Computed values

An O atom (bonded to 2 Ga and 1 Zn at 1.81 to 2.00 Å) in amorphous Ga-Zn oxide (Ga:Zn = 2:1) (defect-free, quenched sample 1) was studied in LAK on r2SCAN geometries (remark: such values missed their lab check; a learned potential made the glass), where its quadrupole coupling C_Q of ¹⁷O equals 4.86 MHz.
Within r2SCAN, an O atom (bonded to 1 In and 2 Zn; 3.42 Å from the defect) at an O vacancy (charge 0; the missing O was bonded to 1 In, 1 Ga and 2 Zn; nearest metals Ga at 1.5 Å, Zn at 1.7 Å, In at 2.3 Å, Zn at 2.6 Å and Zn at 3.3 Å) in am-InGaZnO4 (remark: such values missed their lab check; a learned potential made the glass) is found to have a quadrupole coupling C_Q of ¹⁷O of 5.75 MHz and a field-gradient asymmetry η of 0.75.